First-principles data

## beta-gallium sesquioxide, Ca-Zn pair (Ca_{Ga}–Zn_{Ga}), charge -1, spin 1/2, on the Ga site with 4 O at a mean 1.84 Å and the Ga site with 6 O at a mean 2.00 Å, about C1 symmetry, nucleus: Ga with 4 O at 1.83 to 1.87 Å, 3.43 Å from the atom with the most spin
HSE results
⁶⁹Ga nuclear quadrupole coupling eQV_zz/h: -17.2 MHz
EFG asymmetry parameter η: 0.65
N↑ − N↓ in the atom's Voronoi cell: -0.001 electrons
N_s↑ − N_s↓ in the atom's PAW sphere: -0.001 electrons
PAW-sphere p spin population of the atom: -0.001 electrons
d-orbital spin population in the atom's PAW sphere: 0.001 electrons

## GaN (gallium mononitride), Fe-O pair (Fe_{Ga}–O_{N}), charge 0, spin 2, about Cs symmetry, nucleus: Ga with 4 N at 1.92 to 1.96 Å, 3.12 Å from the atom with the most spin, mean of 2 alike
PBEsol on HSE06 geometries results
⁶⁹Ga nuclear quadrupole coupling eQV_zz/h: -4.62 MHz
N↑ − N↓ in the atom's Voronoi cell: 0.011 electrons